transition-state theory on optB88-vdW//r2SCAN+rVV10 gives the reaction [C6H4N3]* + Ru(tmm)(CO)3 → [C6H4N3]Ru(tmm)(CO)2* + CO (Ru(tmm)(CO)3 = tricarbonyl(trimethylenemethane)ruthenium) at a full inhibitor layer of benzotriazole (bound by benzotriazole + OH* → C6H4N3* + H2O; 2.1 per nm²), less one molecule per cell, on amorphous SiO2 with 4.1 OH per nm² (1.45 nm² cell, gas at 10 Pa) (remark: not checked against measurements; a lower path may exist; an unconfirmed saddle; one patch of a glass that a learned potential made; the reference layer relaxed to a lower form; the slab has a lower form; with estimated vibrations) a base-10 logarithm of the per-site net rate in s⁻¹ at 150 °C, assuming no competing reactions of -14.6, a base-10 logarithm of the per-site net rate in s⁻¹ at 250 °C, assuming no competing reactions of -12.0 and a base-10 logarithm of the per-site net rate in s⁻¹ at 350 °C, assuming no competing reactions of -10.2.